Calculated properties

- bare Al(111), ordered monolayer of the thiol C12H23F3S (R-SH → RS* + ½ H2, R = 12,12,12-trifluorododecyl), 4.15 molecules per nm², 2 per cell: r²SCAN+rVV10 on rev-vdW-DF2 geometries (remark: not checked against measurements) substrate work function before coating 4.15 eV